an As dangling bond (backed by two Ga and one In) with added Cl near the interface of Al2O3 on In0.5Ga0.5As(110) (1.0 Å into the In0.5Ga0.5As from interface 2, the lower (110) face of In0.5Ga0.5As against Al2O3) was studied in r²SCAN (remark: one site in one model; one charge is only metastable; a lower structure may be missing; the passivant also bonds to other atoms; the passivant doesn't stay bonded at the defect; the defect moves or rebonds away from this site; a nearby site is lower; a lower state of another sort isn't counted; the same calculation in HSE06 missed its lab check), where its (0/-1) charge transition level above the VBM of In0.5Ga0.5As equals 0.72 eV and its (0/-2) charge transition level above the VBM of In0.5Ga0.5As equals 0.70 eV.